Calculated properties

compound & case & theory & remark & electron Schottky barrier shift (positive if the effective work function rises) [eV] \\
\hline
substitutional W on the Mo site in the Mo(110)/amorphous Al2O3/Mo(110) stack with 6.2 extra O atoms per nm² & topmost electrode plane facing the oxide at interface 1, 6 Mo + 3 O ligands, N_s = 8.9×10¹³ cm⁻² & LAK & one site in one model; another form of the defect shifts it differently; only its sign was checked against measurements & -0.02 \\
Ta site occupied by Al in a stack of amorphous Ta2O5 between two TiN(001) contacts with an extra 5.2 O per nm² & N = 8.6×10¹³ cm⁻², 2.8 Å from the electrode's outermost plane at interface 1, site with 1 N and 6 O bonds & DFT-HSE06 & one site in one model; includes a wider rearrangement of the stack; only its sign was checked against measurements & -0.01 \\